When rhombohedral In2Ga2BAs5 (space group R3m) ((0001) in-plane biaxial strain of -3%) is calculated with PBEsol, the DOS within ~0.2 eV of E_F is 0.066 states/eV per atom, the strain energy is 18.57 meV/atom and the average in-plane stress (tensile positive) is -4.428 GPa. When rhombohedral BaSrSTe (space group R3m) is calculated with r2SCAN, the cell volume per atom is 35.2 Å3/atom. We ran PBEsol+DMFT on rhombohedral TiVN2 (space group R-3m) (+2.4% uniaxial strain parallel to [11-20]) and found that its maximum long-time d-shell magnetic moment in the paramagnetic phase is 0.878 Bohr magnetons, its largest instantaneous d-shell moment m_inst is 1.975 Bohr magnetons and its quasiparticle mass enhancement is 2.039. We ran rVV10 on monoclinic C2H6N4Se2 (space group P21/c) and found that its wavenumber of the lowest-lying optical phonon at the Brillouin zone centre (negative if imaginary) is 52.80 1/cm.